First-principles data

Compound	Space group	Case	Method	Remark	Energy of formation [eV]
indium aluminum phosphide In$_{2}$Al$_{3}$P$_{5}$	No. 8	neutral indium antisite on the aluminum site (site 1 of 2), 30-site supercell, all Δμ = 0 relative to the elemental phases	DFT-LDA	doubtful: it includes the strain energy of another functional's geometry	0.8
GaAlNAs	No. 160	neutral aluminum antisite on the gallium site, 28-site supercell, all Δμ = 0 relative to the elemental phases	DFT (PBE)	-	-0.7